First-principles data

monoclinic HfO2 (P21/c), Lu on Hf's site next to Zr on Hf's site / r2SCAN meta-GGA / binding energy (positive if they attract) (Lu_Hf(-1) + Zr_Hf(0) → Lu_Hf–Zr_Hf(-1)) 0.02 eV
cesium europium bromide (Pnma), (100) facet, top layer 2 Br, then Cs / r²SCAN+rVV10 / moment within spheres of topmost atoms (Eu) 6.88 μB
L-Mg2NF, (101) facet, top layer F, then Mg, from the bulk band edges / HSE06 hybrid DFT / ionization potential 4.26 eV
InGa2N3 (Cmc2_1), (110) facet, top layer InGaN, then N, from the bulk band edges / HSE06 hybrid DFT / electron affinity 3.81 eV
ScZr2N2 (Immm), (001) facet, top layer half a layer of Sc, then N / r2SCAN meta-GGA / outer atoms move out from slab middle (Sc) -0.22 Å
Cu2O (Pn-3m), O vacancy, in the growth that favours it most / r²SCAN with HSE06 band edges (remark: further charges may be stable) / formation energy with Fermi level in mid gap 0.54 eV
BaMnSb2 (I4/mmm), neutral Ba vacancy, Ba-rich limit / r²SCAN+rVV10 (remark: Another defect let the crystal relax to a form that is 7 meV per atom lower, so the crystal may be unstable, though in a metal so small a gain may come from the sampling of k-points) / unrelaxed formation energy 4.49 eV / change of net moment 0.0 μB
ZnPtF6 (R-3), Pt-on-Zn antisite defect, growth conditions giving the lowest defect formation energy / r²SCAN with HSE06 band edges (remark: further charges may be stable) / formation energy with Fermi level in mid gap 0.36 eV
AgHg2GaS4 (I-42m), (110) facet, top layer S, then 2 Hg, from the bulk band edges / r2SCAN meta-GGA / ionization potential 6.01 eV
Bi2Fe2.5Al1.5O9 (Pbam), random alloy / r²SCAN+U / mean nearest neighbour distances (Fe–O) 1.95 Å / mean nearest neighbour distances (Al–O) 1.89 Å
Zr(PO4)F (C2/c), O on F's site, in the growth that favours it most / r²SCAN with HSE06 band edges (remark: further charges may be stable) / formation energy with Fermi level in mid gap 0.13 eV
HZO (Pc), W at the Hf position paired with an O vacancy, ordered arrangement of the alloy atoms / r2SCAN meta-GGA (remark: some electrons of W_Hf–v_O(-4) may be the host's own; some electrons of W_Hf(-3) may be the host's own) / binding energy (positive if they attract) (W_Hf(-3) + v_O(-1) → W_Hf–v_O(-4)) 1.48 eV
C6H8CdI2N4 (C2/c), (001) facet, top layer H, then CH, from the bulk band edges / r²SCAN+rVV10 / electron affinity 1.41 eV
YZn5 (P6/mmm), (10-11) facet, top layer Zn, then Zn and Zn / r2SCAN meta-GGA / work function 4.18 eV
BaY2Si2O7F2 (P-1), K at the Ba position, growth conditions giving the lowest defect formation energy / r²SCAN with HSE06 band edges (remark: further charges may be stable) / formation energy with Fermi level in mid gap -0.69 eV
Be2GeSiAs4 (I-4), Fe at the Ge position, growth conditions giving the lowest defect formation energy / r²SCAN with HSE06 band edges / formation energy with Fermi level at valence band top (charge +1) 1.85 eV / formation energy with Fermi level at valence band top (charge 0) 1.49 eV / formation energy with Fermi level at valence band top (charge -1) 1.83 eV / formation energy with Fermi level at valence band top (charge -2) 3.13 eV
anorpiment (arsenic trisulfide), H at an interstitial site / r²SCAN+rVV10 with HSE06 band edges / transition level above valence band (+1/0) 1.39 eV / transition level below conduction band (+1/0) 1.25 eV / transition level above valence band (0/-1) 1.61 eV / transition level below conduction band (0/-1) 1.03 eV
β-gallium(II) sulfide, (0001) facet, top layer S, then Ga, from the bulk band edges / HSE06 hybrid DFT / electron affinity 3.78 eV
wurtzite gallium nitride, (21-30) facet, top layer GaN, then GaN / r2SCAN meta-GGA / surface energy 1.97 J/m²
Ti4GeSi7 (I2_12_12_1), (101) facet, top layer Ti, then Si, Si, Ti, Si, Si, Ti, Si, Si, Ti, Si, Si, Ti, Si, Si, Ti and Si and, on the other side, top layer Ge, then Si / r2SCAN meta-GGA / mean surface energy 1.93 J/m² / mean tensile surface stress averaged over directions 0.8 N/m
AgInSbS4 (Imma), (011) facet, top layer half a layer of In, then Ag / r2SCAN meta-GGA / tensile surface stress averaged over directions 0.2 N/m
Cu2Al2Te3S (C2), Cu vacancy / DD-RSH-CAM / transition level above valence band (0/-1) 0.06 eV / transition level below conduction band (0/-1) 2.41 eV
Ca10Si6F (I-42m), (101) facet, top layer Ca, then Si, Ca and Si / r2SCAN meta-GGA / work function 2.92 eV
monoclinic gallium oxide, C at the O position paired with Ca at the Ga position / r2SCAN meta-GGA (remark: the host may rearrange around C_O–Ca_Ga(+1); the host may rearrange around C_O(+2)) / binding energy (positive if they attract) (C_O(+2) + Ca_Ga(-1) → C_O–Ca_Ga(+1)) 1.11 eV